Formula, Symmetry, Case, Method, Remark, Result
Ni₇V, Fm-3m, "under biaxial strain of +3% in the (001) plane, other dimensions fixed", LDA, doubtful, elastic strain energy 29.50 meV per atom; mean biaxial stress (tension positive) 14.22 GPa
Al₂NiMn, P4/mmm, -, r²SCAN, -, electronic DOS in a window of about ±0.2 eV centered on the Fermi energy 0.450 states/eV per atom; mean carrier speed at the Fermi energy 5.051 10⁵ m/s; near-EF spin polarization 6.97 %; largest single-site spin moment (m_max) 3.078 μ_B
CrCsTe₂, R3m, at p = 0.5 GPa, LDA, -, net magnetization 0.75 μB/atom
AlAg₂Ti₃, P4/mmm, -, EAM (force field), without LO-TO splitting, ω_max(Γ) 266 1/cm
Mn₅B₂, C2/c, "+3% strain along [010], no Poisson relaxation", PBEsol+DMFT, -, largest long-lived d-shell local moment in the paramagnetic state 0.998 μ_B; max. instantaneous d moment 2.237 μ_B; m*/m_band 1.955
MgMoF6, P-31c, +0.8% biaxial strain in the (0001) plane, r²SCAN, -, net magnetization 0.25 μB/atom
InGaAl3Sb5, Cm, -0.8% biaxial strain in the (001) plane, HSE06, -, calculated electronic band gap 1.39 eV
GeI₃, R-3, (10-10) in-plane biaxial strain of +3%, r²SCAN+D3(BJ), -, average volume per atom 44.9 Å^3/atom